1. InSb$_5$Te$_9$ (P31m): r2SCAN+D3(BJ) mixing enthalpy with respect to P$\bar{3}$m1 Sb$_2$Te$_3$ and P$\bar{3}$m1 In$_2$Te$_3$ -6.161 meV/atom
2. In$_5$SbTe$_9$ (P31m): PBEsol+D3(BJ) (remark: doubtful: it includes the strain energy of another functional's geometry) mixing enthalpy with respect to P$\bar{3}$m1 Sb$_2$Te$_3$ and P$\bar{3}$m1 In$_2$Te$_3$ -4.947 meV/atom